Calculated properties

Calculations on a neutral Br-site vacancy (4-fold site) in tetragonal CsPb2Br5 (I4/mcm, no. 140) (32-atom supercell, referenced to the pure elements) with LDA yield a defect formation enthalpy ΔHf of 3.49 eV.
When NaF (Fm-3m) is measured, the band gap is 11.5 eV (approximate). With revPBE, we obtain for villiaumite (sodium fluoride) a theoretical energy gap of 6.04 eV.
With PBE, we obtain for Cs2InAlBr4Cl2 (I4/mmm) an electron band mass of 0.38 m_0.
Calculations on Co-site Pd in tetragonal YCoGa5 (P4/mmm, no. 123) (substituted fraction x = 1/4) with PBE yield a lattice parameter a of 4.270 Å, a c lattice constant of 6.847 Å, a mean dopant-site bond length (CN = 8) of 2.583 Å and a relative change in volume per atom of 2.188 %.
Calculations on the (11-20) surface of delafossite LaCuO2 (R-3m) (7.7 Å film) with HSE06 yield a theoretical energy gap of 3.44 eV.
With LDA, we obtain for the tetragonal FeCoNi(100) surface (I4mm, no. 107) (film thickness 3.7 Å) a magnetic moment of 1.77 μB per atom.
As measured, CdO (Fm-3m) has a mean surface energy of 0.5 J/m² (rough surface enthalpy from heat of dissolution of powder, heat of solution calorimetry). With PBEsol, we obtain for the (110) surface of CdO (Fm-3m) (8.3 Å film) a surface energy σ of 1.37 J m⁻².
With PET-OMat-S (machine-learned potential), we obtain for the (100) surface of LaTi2TaO8 (I-4m2) (7.1 Å film) a surface energy σ of 0.17 J m⁻².
With HSE06, we obtain for the trigonal Cd2AsCl(11-20) surface (P3m1, no. 156) (film thickness 4.4 Å) a theoretical minimum direct band gap of 2.868 eV.
With PBE, we obtain for the trigonal CdZnSSe(11-20) surface (P3m1, no. 156) (film thickness 8.2 Å) a ⟨dNN⟩ of 2.414 Å, a vertical distance between the film's topmost and bottommost nuclei of 7.011 Å and a min. internuclear distance of 2.295 Å.
With AM05, we obtain for Mg4CdSe5 (R3m) (remark: doubtful: it includes the strain energy of another functional's geometry) an enthalpy of formation of -1.08 eV/atom.
Calculations on the (11-20) surface of MgZnO2 (R-3m) (6.1 Å film) with PBE0@PBE yield a VBM depth below vacuum of 6.70 eV.